Within SevenNet-0 (machine-learned potential), MgSc3O (Cmmm) (remark: without LO-TO splitting) is found to have a maximum zone-center phonon frequency (no LO-TO splitting) of 554 1/cm.

Within PET-MAD-S 1.6+D3(BJ) (machine-learned potential), cubic KTaN₂ (Fd-3m) is found to have a lowest optical-branch frequency at the BZ center (negative for an imaginary mode) of -178.8 1/cm.